Calculated properties

Task: estimate the rev-vdW-DF2 result for SiIN(C(CH3)(NCH(CH3)2))(CH(CH3)2)* on NiSi2(111) (Si termination).
Answer: internal Si-I bond length of the adsorbate 2.52 Å